Computed values

Task: estimate the r2SCAN meta-GGA result for monoclinic Ag(AsF6)F (P21/m, No. 11).
Answer: energy to give off F2 2.15 eV per molecule and mass that the first step gives off as F2 6.0 %

Task: estimate the r2SCAN meta-GGA result for BePdF6 (C2).
Answer: energy to give off F2 1.76 eV per molecule and mass that the first step gives off as F2 8.3 %

Q: What does r2SCAN meta-GGA give for Ag3F8 (P21/c) (remark: the crystal is unstable)?
A: The energy to give off F2 is 0.03 eV per molecule.

Task: estimate the r2SCAN+U result for rhombohedral SrCoF6 (R-3m, No. 166).
Answer: energy to give off F2 1.42 eV per molecule and mass that the first step gives off as F2 7.3 %